First-principles data

- Mg2Te3O8 (C2/c, No. 15): DFT-PBEsol mean distance from the Mg site to its 5 nearest neighbours 2.078 Å